DFT results

optPBE-vdW run on tetragonal Mg5Cu4Zn(1 1 0) surface (P4/mmm, tetragonal), 8.8 Å film (remark: doubtful: the differences between the cells may be largely numerical noise or rounding) finished: work function Φ = 3.97 eV
SG4 run on La3ZnN, thin film exposing the (11-20) face, about 11 Å thick (on the ordered crystal's own axes) finished: work function Φ = 2.09 eV
rev-vdW-DF2 run on tetragonal Ti2Fe(1 1 0) surface (I4/mmm, tetragonal), 12.5 Å film finished: work function Φ = 4.30 eV
r²SCAN run on tetragonal RhCo2(1 0 0) surface (P4/nmm, tetragonal), 3.9 Å film finished: work function Φ = 4.32 eV
PBEsol run on trigonal Zr6CO2(10-10) surface (P-31m, trigonal), 14.6 Å film finished: work function Φ = 3.12 eV
HSEsol run on W2IrRh, thin film exposing the (110) face, about 8 Å thick, with Co for the outermost Rh (remark: doubtful) finished: work function Φ = 4.71 eV
r²SCAN run on tetragonal MgHfBi(1 0 0) surface (P4/nmm, tetragonal), 4.3 Å film finished: work function Φ = 3.82 eV
PBEsol run on orthorhombic Ti2AgAl3(0 1 0) surface (Cmmm, orthorhombic), 6.2 Å film finished: work function Φ = 4.28 eV
r2SCAN+rVV10 run on tetragonal WFePt2(1 1 0) surface (P4/mmm, tetragonal), 7.7 Å film finished: work function Φ = 4.99 eV
vdW-DF2 run on Pt3Sn (P63/mmc), (0001) surface, 6.9 Å film finished: work function Φ = 5.23 eV
r²SCAN run on monoclinic IrPtGe2(0 0 1) surface (P21/m, monoclinic), 12.4 Å film finished: work function Φ = 4.55 eV
PBEsol run on orthorhombic Ni5Si(0 1 0) surface (Cmmm, orthorhombic), 10.2 Å film finished: work function Φ = 4.99 eV
HISS run on Zr3AlN, (110) film, about 10 Å thick finished: work function Φ = 3.25 eV
PBEsol run on tetragonal MgGa2SiN4(1 0 0) surface (I-42m, tetragonal), 4.5 Å film finished: work function Φ = 5.70 eV
r2SCAN+D3(BJ) run on tetragonal Ca3Cu2O4Br2 (I4/mmm, tetragonal), two-dimensional (2D) nanosheet, 2 layers finished: work function Φ = 5.73 eV
PBEsol run on orthorhombic FePd5(0 1 0) surface (Cmmm, orthorhombic), 17.2 Å film finished: work function Φ = 5.00 eV
HSE06 run on Ti3Mo3Ge2Si (P-62m), (10-10) surface, 18.1 Å film finished: work function Φ = 4.25 eV
SCAN+rVV10 run on barium silicide (BaSi2), thin film exposing the (010) face, about 8 Å thick, with Ca for the outermost Ba finished: work function Φ = 3.72 eV
r2SCAN-L run on CoRhAs2 (P21/m), (010) surface, 3.5 Å film finished: work function Φ = 4.95 eV
LDA run on tetragonal RuIr3(1 1 0) surface (P4/mmm, tetragonal), 7.6 Å film finished: work function Φ = 5.31 eV
PBEsol run on TaCu, (101) film, about 10 Å thick ({221} on the underlying cubic axes), with Al for the outermost Cu finished: work function Φ = 4.63 eV
PBEsol run on FeCo5, (010) film, about 10 Å thick, with Pt for the outermost Co finished: work function Φ = 5.37 eV
r2SCAN+rVV10 run on tetragonal HfCoSi(1 0 0) surface (P4/nmm, tetragonal), 7.4 Å film finished: work function Φ = 4.18 eV
PBEsol run on orthorhombic Ir5Pt(0 1 0) surface (Cmmm, orthorhombic), 17.3 Å film finished: work function Φ = 5.71 eV